Simulation summary

| Crystal | Space group | Case | Theory | Remark | Result |
|---|---|---|---|---|---|
| TaWGe2Si2 | Cmmm, no. 65 | - | PET-OMAD-S (machine-learned potential) | without LO-TO splitting | maximum zone-center phonon frequency (no LO-TO splitting) 351 1/cm |
| lanthanum lutetium aluminum oxide La2LuAlO6 | P21/c, no. 14 | - | PBE0 | - | calculated minimum direct energy gap 6.969 eV |
| B5AlP4As2 | P3m1, no. 156 | - | LDA | - | near-Fermi-level density of states (DOS, window half-width ≈ 0.4 eV) 0.079 states/eV per atom |
| intermetallic ZrAgGa2 | P4/mmm, no. 123 | biaxial ε_∥ = +3%, (001) plane | PBEsol | doubtful | ΔE vs. the undeformed cell 15.09 meV/atom |
| Ru4AlSn3 | Im-3m | - | PBEsol | - | V/N 15.5 Å^3/atom |
| K2Na2ZrS3Se | Cm, no. 8 | - | PBEsol | - | static ε_r 5.3 |
| intermetallic RuAl2 | I4/mmm, no. 139 | ε_[001] = +0.75%, uniaxial | PBEsol | - | ΔE vs. the undeformed cell 0.522 meV/atom; uniaxial stress (+ tensile, − compressive) 1.613 GPa |
| calcium indate (CaIn2O4) | Cmcm, no. 63 | biaxial ε_∥ = +1%, (100) plane | SevenNet-l3i5+D3(BJ) (machine-learned potential) | - | ΔE vs. the undeformed cell 2.257 meV/atom; average in-plane stress (tensile positive) 2.785 GPa |